DFT results

Crystal, Space group, Case, Method, Energy of substitution [eV]
orthorhombic PtZn3, No. 59, "substitutional palladium impurity at the platinum site, site fraction 1/8", r2SCAN, 0.26